Calculated properties

A surface Ga atom (bonded to 4 O, and to O of the adsorbate; 2.2 Å below the adsorbate-free surface's top heavy atom) beside intact adsorbed MoO2Cl2 on bare amorphous InGaZnO4 (coverage 0.86 per nm²) was studied in PBEsol ΔSCF on r²SCAN+rVV10 geometries (remark: its lab check passed, but had no case like this; one small patch, and a learned potential made the glass; partly dissociated, with a bond stretched by over 18%; at best metastable, as a reacted form is lower), where its ΔEB(Ga 2p3/2) relative to the substrate line equals 0.58 eV.
Within PBEsol ΔSCF on r²SCAN+rVV10 geometries, a surface Ga atom (bonded to 4 N; 2.5 Å below the surface's top heavy atom; one of 6 alike) of GaN(10-10), with one F on each top Ga and one H on each top N (remark: its lab check passed, but had no case like this) is found to have a ΔEB(Ga 2p3/2) relative to the substrate line of 0.30 eV.